Q: What does rVV10 give for ordered ZrS₀.₇₅Se₀.₅Te₀.₇₅ in P3m1 (at the lattice parameters of Mo₄S₃Se₂Te₃)?
A: The density of states within about 0.4 eV of the Fermi energy is 0.659 states/eV per atom.

Task: estimate the HSE result for PbCdSn₂TeSe₃ in Pmmm.
Answer: density of states within about 0.4 eV of the Fermi energy 0.059 states/eV per atom and alloy formation enthalpy from the Pmmm parent compounds PbCdSn₂Se₄ and PbCdSn₂Te₄ 13.16 meV atom⁻¹

Task: estimate the DFT-LDA result for ordered Ta₅Mo₀.₅W₀.₅ in C2/m (ε_biax = +1.5% in the (001) plane, all other strains zero).
Answer: density of states within about 0.4 eV of the Fermi energy 1.174 states/eV per atom

Q: What does r²SCAN give for Ti₄MoV₃C₄ (titanium molybdenum vanadium carbide) in R3m?
A: The density of states within about 0.4 eV of the Fermi energy is 0.777 states/eV per atom.

Task: estimate the r²SCAN result for Hf2PdAu3 in P4mm.
Answer: density of states within about 0.4 eV of the Fermi energy 0.280 states/eV per atom and frequency of the highest optical mode at Γ in the computed cell 166.0 1/cm

Task: estimate the r2SCAN+D3(BJ) result for Zr4Ta4Se3S in I4mm.
Answer: density of states within about 0.4 eV of the Fermi energy 0.482 states/eV per atom

Q: What does optB88-vdW give for Na₂FeBr₄ (sodium iron bromide) in Cmmm?
A: The density of states within about 0.4 eV of the Fermi energy is 0.423 states/eV per atom, the spin polarisation in the vicinity of the Fermi level is -99.99 % and the maximum local spin moment is 3.525 μ_B.

Q: What does HISS give for Zr3CuAu2Ga3Sn3 in P-1 (-3% biaxial strain in the (010) plane)?
A: The density of states within about 0.4 eV of the Fermi energy is 0.298 states/eV per atom, the elastic strain energy is 18.96 meV atom⁻¹ and the ⟨σ∥⟩ (tension positive) is -5.536 GPa.

Q: What does r²SCAN give for VMo3Cu4Al4 in I4mm (at 8 GPa)?
A: The density of states within about 0.4 eV of the Fermi energy is 0.442 states/eV per atom.

Q: What does DFT-LDA give for Mn₃Pb intermetallic in P4mm?
A: The density of states within about 0.4 eV of the Fermi energy is 1.011 states/eV per atom and the maximum local spin moment is 2.102 μ_B.

Task: estimate the HSE result for YNb3Al8 in R3m.
Answer: density of states within about 0.4 eV of the Fermi energy 0.361 states/eV per atom

Task: estimate the r²SCAN result for Ti₈Zn₃Pt intermetallic in C2/m.
Answer: density of states within about 0.4 eV of the Fermi energy 0.721 states/eV per atom, frequency of the highest optical mode at Γ in the computed cell 303.4 1/cm and alloy formation enthalpy from the I4/mmm parent compounds Ti₂Pt and Ti₂Zn -4.351 meV atom⁻¹

Q: What does MS1 give for Ca2Mg2Au4AlGa in C222?
A: The density of states within about 0.4 eV of the Fermi energy is 0.440 states/eV per atom and the alloy formation enthalpy from the I4̄m2 parent compounds CaMgAu₂Al and CaMgAu₂Ga is -0.270 meV atom⁻¹.

Task: estimate the HSEsol result for ThCr2Si2-type GdIr₂Si₂.
Answer: density of states within about 0.4 eV of the Fermi energy 0.245 states/eV per atom and maximum local spin moment 7.139 μ_B

Q: What does SCAN give for PdO₂ (palladium oxide) in Pa3̄?
A: The density of states within about 0.4 eV of the Fermi energy is 0.683 states/eV per atom.

Q: What does HISS give for BaRh₂GeAs in Fmm2?
A: The density of states within about 0.4 eV of the Fermi energy is 0.316 states/eV per atom.